Simulation summary

LiScF4 (space group R-3m) was studied in r2SCAN meta-GGA, where its mass density equals 3.217 g/cm³, its average distance from each atom to its closest neighbor equals 2.103 angstrom, its cell length a equals 3.675 angstrom, its lattice parameter c equals 16.93 angstrom and its ⟨d⟩ from the Li site to its 8 NNs equals 2.284 angstrom. Experiment gives YNi2Ge2 (I4/mmm) a = 4.042, c = 9.776 Å (ThCr2Si2 type). YNi2Ge2 (space group I4/mmm) was studied in DFT (PBEsol), where its mass density equals 7.475 g/cm³, its average distance from each atom to its closest neighbor equals 2.481 angstrom, its cell length a equals 4.012 angstrom, its lattice parameter c equals 9.703 angstrom and its ⟨d⟩ from the Y site to its 18 NNs equals 3.177 angstrom.